{"compound": "rhombohedral ScAl₃N₄", "space_group": "R3m", "method": "HSE06 hybrid DFT", "calculated bandgap [eV]": 4.20}
{"compound": "SnMoS3Se", "space_group": "C2/m", "method": "DFT-LDA", "average DOS within approximately ±0.4 eV of the Fermi level [states/eV per atom]": 0.505}
{"compound": "cubic Mo₃Zn", "space_group": "Pm3̄n", "method": "DFT-LDA", "average DOS within approximately ±0.2 eV of the Fermi level [states/eV per atom]": 0.660}
{"compound": "tetragonal CsBe₄As₃", "space_group": "P4/mmm", "method": "DFT (PBEsol)", "bulk modulus B [GPa]": 49}
{"compound": "tetragonal MgMn₂B₂", "space_group": "I4/mmm", "method": "MACE-MPA-0 (machine-learned potential)", "single-crystal elastic constant C44 [GPa]": 79.41, "Voigt-Reuss-Hill Poisson ratio ν_VRH": 0.293}
{"compound": "rhombohedral Co₂Pt₃Cu₂", "space_group": "R3m", "method": "EAM (force field)", "remark": "without LO-TO splitting", "highest-frequency Γ mode without LO–TO splitting [1/cm]": 268}
{"compound": "rhombohedral Lu₂Se₃", "space_group": "R3̄", "method": "r2SCAN meta-GGA", "volume per atom [Å³ per atom]": 27.8}
{"compound": "NiZrO3", "space_group": "R-3", "method": "DFT (PBEsol)", "remark": "doubtful", "electron band mass [m₀]": 2.57}
{"compound": "trigonal Ca₂Al₂Te₅", "space_group": "P3̄m1", "method": "r2SCAN+D3(BJ)", "formation enthalpy [eV/atom]": -1.09}
{"compound": "hexagonal CuCoAl", "space_group": "P6̄2m", "system": "using the TiCoAl cell parameters", "method": "rMS-RPBEl", "total magnetic moment per atom [μ_B/atom]": 0.27}
{"compound": "monoclinic Pb₂Ta₂O₇", "space_group": "C2/m", "method": "HSE06 hybrid DFT", "ρ_calc [g/cc]": 7.355, "average nearest-neighbor distance ⟨dNN⟩ [angstrom]": 1.971, "unit-cell parameter a [angstrom]": 6.639, "b [angstrom]": 10.36, "c [angstrom]": 5.971, "angle between the a and c axes of the conventional cell [deg]": 102.4}
{"compound": "tetragonal PbTaNO₂", "space_group": "P4mm", "method": "HISS+SOC", "lowest optical-branch frequency at the BZ center (negative for an imaginary mode) [1/cm]": -84.11}